Q: What does dielectric-dependent r²SCAN hybrid on r²SCAN geometries give for substitutional As on the Si site at the 90° Shockley partial dislocation in silicon [No. 227] (Burgers vector 1/6⟨112⟩, line along ⟨110⟩, glide plane (111), core structure: glide set, with the single-period reconstruction, one defect per 15.4 Å of line) (remark: the same calculation in r2SCAN missed its lab check)?
A: The defect–dislocation interaction energy at defect charge q = +1, with attraction counted as positive is 0.15 eV.